HSE06 gives a-La2O3/a-SiO2 interface with a nearby oxygen vacancy (1.2 Å into the amorphous SiO2 from interface 1, total charge 0, reaction: Si-Si + a free H atom → Si• + H-Si, or a bridge of H) (remark: one path at one site in one model; not checked against measurements) a forward barrier of 0.08 eV, a reverse barrier of 1.29 eV and a reaction energy (final less initial state) of -1.21 eV.
HISS gives a near-interface Ge dangling bond backed by three Ge, GeO2 on Ge(110) (0.8 Å into the Ge from interface 2, total charge 0, reaction: Ge• + H2 → Ge-H + H) (remark: one path at one site in one model; the released atom ends up bonded, not free; not checked against measurements) a forward barrier of 1.27 eV, a reverse barrier of 0.92 eV and a reaction energy (final less initial state) of 0.36 eV.
r2SCAN gives an As DB (backed by 2 Ga) near the Al2O3/GaAs(001) interface (As-terminated GaAs) (0.7 Å into the GaAs from interface 1, the upper As-terminated (001) face of GaAs against Al2O3, total charge 0, reaction: among the atoms of As• + HCl, a step that breaks Cl-H and forms As-H and Al-Cl) (remark: one path at one site in one model; a more direct path may be much lower; not checked against measurements) a forward barrier of 0.18 eV.
HISS predicts that a Si DB with three O nearest neighbours near the Si(001)/SiO2 interface (model #3) (3.6 Å into the amorphous SiO2 from interface 2, total charge 0, reaction: Si-H + H2O → Si-OH + H2) (remark: one path at one site in one model; an end point may not be fully relaxed; not checked against measurements) has a forward barrier of 1.70 eV, a reverse barrier of 2.34 eV and a reaction energy (final less initial state) of -0.64 eV.